Calculations on BaO3Sb (space group C2/m, monoclinic) with HSE yield a mean distance from Sb to its 6 nearest neighbours of 2.123 Å.

With GGA-PBEsol, we obtain for SbSeTe (space group C2/m, monoclinic) a mean distance from Sb to its 6 nearest neighbours of 3.010 Å.